Calculated properties

the ScInSe2 (0001) surface (R-3m, No. 166) was studied in r²SCAN+rVV10, where its VBM depth below vacuum equals 4.3 eV.

the Li2BiTe3 (01-1) surface (P-1, No. 2) was studied in r2SCAN, where its VBM depth below vacuum equals 4.9 eV.

Within r2SCAN, the Cs2CoF5 (110) surface (Cmmm, No. 65) is found to have a VBM depth below vacuum of 4.5 eV.

Within r2SCAN, the orthorhombic perovskite neodymium scandate (121) surface (remark: 4f levels left out) is found to have a VBM depth below vacuum of 6.2 eV.

The (10-10) surface of CsMgBr3 (P63/mmc) was studied in r²SCAN+rVV10, where its VBM depth below vacuum equals 6.0 eV.

Within r²SCAN+rVV10, the (110) surface of chalcopyrite AgInS2 (I-42d) is found to have a VBM depth below vacuum of 6.1 eV.

Within r²SCAN+U, the PbNiF6 (01-12) surface (R-3, No. 148) is found to have a VBM depth below vacuum of 9.5 eV.

the RaSbO2I (010) surface (Cmcm, No. 63) was studied in r²SCAN+rVV10, where its VBM depth below vacuum equals 6.5 eV.

Within r2SCAN, the ordered ZnSe0.5S0.5 (11-20) surface (R3m, No. 160) is found to have a VBM depth below vacuum of 6.1 eV.

Within r2SCAN, the K4ZnP2 (0001) surface (R-3m, No. 166) is found to have a VBM depth below vacuum of 2.5 eV.

Within r2SCAN, the half-Heusler LiMgAs (110) surface is found to have a VBM depth below vacuum of 4.7 eV.

Within r2SCAN, the Rb2SiS3 (11-1) surface (C2/m, No. 12) is found to have a VBM depth below vacuum of 4.5 eV.